DFT results

PET-OMat-S (machine-learned potential) run on B19 TiPt, +4.5% strain applied along the [001] axis (remark: without LO-TO splitting) finished: highest optical phonon frequency at Γ = 243 cm-1
PET-OMat-S (machine-learned potential) run on ScAlSn in Cmcm (remark: without LO-TO splitting) finished: highest optical phonon frequency at Γ = 286 cm-1
PET-OMAD-S (machine-learned potential) run on Sc2SnN in Immm (remark: doubtful: it relaxed to a cell whose proportions differ from the given one's by over 8%; without LO-TO splitting) finished: highest optical phonon frequency at Γ = 512 cm-1
PBEsol run on BaHfP2O8 in C2/m (remark: without LO-TO splitting) finished: highest optical phonon frequency at Γ = 1173 cm-1